DFT results

Crystal & Space group & System & Theory & Volume [Å³/atom] \\
\hline
triclinic Bi2Cl2I3Br & P1 & - & HSE06+D3(BJ) & 36.7 \\
orthorhombic Al3GaSb3As & Pmm2 & biaxially strained by +1.5% in the (100) plane & DFT (PBEsol) & 28.0 \\
rhombohedral cadmium iridium fluoride CdIrF6 & R-3 & - & HISS & 15.3 \\
orthorhombic SnGe4Si & Imm2 & under 3 GPa & HISS & 22.9 \\